DFT results

Compound; System; Theory; Remark; Closest Mn-N separation at the solute atom [angstrom]; Closest Mn-Cu separation at the solute atom [angstrom]; Closest Mn-Si separation at the solute atom [angstrom]; net atomic charge of the Mn solute (Bader) [e]; m_Hirshfeld of the Mn solute [μB]; Mn solute Voronoi volume [Å^3]
interfacial Mn in the Cu(111)/Si3N4(0001) coincidence interface (beta polymorph of Si3N4); energetically preferred site, 0.50 nm² of interface per solute atom, 9:1 surface cells matched at 0°, mismatch strain of -0.3% and -0.3% taken up by Si3N4; r2SCAN meta-GGA; an idealized interface, with no sites tried inside the Si3N4; 1.96; 2.51; 2.55; 0.81; 3.66; 12.6